DFT results

Ru2VO4F2 (Pnnm)
functional: r²SCAN+U
total magnetic moment per atom: 0.00 μ_B/atom

Ba3Lu2Bi2O11 (R-3m)
functional: r²SCANh
atomic volume: 18.9 Å3/atom

In3BiTe (P2_1/m)
functional: r²SCAN+rVV10
elastic shear modulus: 16 GPa
Young's modulus: 38 GPa

Li2IrTeSe5 (P2_12_12_1)
functional: DFT-r2SCAN
total magnetic moment per atom: 0.00 μ_B/atom

LiGdHfO4 (I-4m2)
functional: DFT-r2SCAN
atomic volume: 13.6 Å3/atom

Na2HgZnBr4 (I-42m), (110) surface
functional: DFT-r2SCAN
γ_surf: 0.10 J/m^2

Zr6Ta2NbC2N7 (P6_3mc)
functional: r²SCAN, Reuss's bound at 300 K
BR (300 K, r2SCAN): 273.0 GPa

NiAl3O5 (P2/m)
functional: r²SCAN+U
density ρ: 3.74 g/cc
energy relative to competing phases: 173 meV/atom

Ga3P4 (C2)
functional: r²SCAN+rVV10
total magnetic moment per atom: 0.00 μ_B/atom

TaRh3Si (P6_3/mmc)
functional: DFT-r2SCAN
E_form: -0.49 eV/atom

TiCr2GaC2 (P63/mmc)
functional: DFT-r2SCAN
elastic shear modulus: 117 GPa
Young's modulus: 287 GPa

Fe3GaO6 (Pna2_1)
functional: DFT-HSE06
total magnetic moment per atom: 0.50 μ_B/atom

BiSnTe3 (P-31m)
functional: r²SCAN+rVV10
density ρ: 6.53 g/cc
cohesive energy of the solid: 2.91 eV/atom

BiInTe (P-3m1)
functional: optB86b-vdW
density ρ: 6.65 g/cc
energy relative to competing phases: 228 meV/atom
electronic DOS g(EF): 0.22 per eV per atom

Co3ZnGa3 (Pnma)
functional: DFT-r2SCAN
maximum atomic magnetic moment μ_max: 0.96 μ_B
saturation magnetisation μ_0M_s: 0.00 T
modulus of the electron spin polarization P(EF): 0.00 %
magnetic energy difference ΔE = E_other − EFM (lowest-energy other order): -29 meV per magnetic atom

Z-phase CrTaN (P4/nmm), double counting: following, bands: r2scan, kelvin: 600
functional: r²SCAN+DMFT at 600 K, paramagnetic
PM-state E_gap (DMFT): 0.0 eV
correlation-induced mass enhancement calculated with DMFT: 1.15
γ_DMFT per f.u.: 2.4 mJ/(mol K²)
long-time local moment from DMFT: 0.10 μ_B
DMFT local moment μ_loc (instantaneous): 1.81 μ_B

CaAlGe3 (P-3m1)
functional: DFT-r2SCAN
atomic volume: 22.7 Å3/atom

Zr6MnRu3Zn2O2 (R-3m), double counting: fixed, bands: pbesol, kelvin: 600
functional: PBEsol+DMFT at 600 K with a fixed double counting, paramagnetic
PM-state E_gap (DMFT): 0.0 eV
long-time local moment from DMFT: 2.38 μ_B
DMFT local moment μ_loc (instantaneous): 2.96 μ_B

Sc2Mn3Si (C2), double counting: fixed, kelvin: 600
functional: r²SCAN+DMFT at 600 K with a fixed double counting, paramagnetic
PM-state E_gap (DMFT): 0.0 eV
largest single-axis instantaneous local moment from dynamical mean-field theory: 2.43 μ_B

Pt2ScInTe5 (R-3m)
functional: r²SCAN+rVV10
E_form: -0.69 eV/atom

BaZnPtTe3 (Pmc2_1)
functional: DFT-r2SCAN
E_form: -0.96 eV/atom

KSrRhNbO6 (Fddd)
functional: DFT-PBEsol
atomic volume: 12.3 Å3/atom

HfTi4Cu8Al3 (Pm-3m)
functional: DFT-PBEsol
E_form: -0.22 eV/atom

Ca2RuNbO7 (Ima2)
functional: DFT-r2SCAN
E_form: -2.55 eV/atom